Computed values

r²SCAN with a full core hole gives an O atom (neighbours Ga at 1.86 Å (which has 4 O), Zn at 1.93 Å (4 O), In at 2.05 Å (5 O)) in amorphous InGaZnO4 of low density (5.53 g/cm³) (defect-free, quenched sample 3, 1 eV broadening, energy scale calibrated to ZnO's measured peak) (remark: such values missed their lab check; a learned potential made the glass) an onset of the O K-edge absorption (where the cross-section reaches 0.25 Mb) of 532.10 eV, a centroid of the O K-edge absorption (over 528 to 548 eV) of 538.68 eV, a peak energy of the O K-edge absorption (1st of 2 peaks) of 535.7 eV and a peak energy of the O K-edge absorption (2nd of 2 peaks) of 543.7 eV. r²SCAN with half a core hole gives an O atom (neighbours Ga at 1.84 Å (which has 3 O), Zn at 1.96 Å (4 O), In at 2.07 Å (6 O); 3.0 Å from the defect) at an O vacancy (charge 0; the missing O was bonded to 1 Ga and 2 Zn; nearest metals Zn at 1.5 Å, Ga at 1.6 Å, Zn at 1.8 Å, Zn at 3.4 Å and In at 3.6 Å) in non-crystalline In–Ga–Zn oxide with [In]:[Ga]:[Zn] = 1:1:4 (1 eV broadening, energy scale calibrated to ZnO's measured peak) (remark: such values missed their lab check; a learned potential made the glass) an onset of the O K-edge absorption (where the cross-section reaches 0.25 Mb) of 531.05 eV, a centroid of the O K-edge absorption (over 528 to 548 eV) of 538.93 eV, a peak energy of the O K-edge absorption (1st of 2 peaks) of 534.5 eV and a peak energy of the O K-edge absorption (2nd of 2 peaks) of 537.1 eV.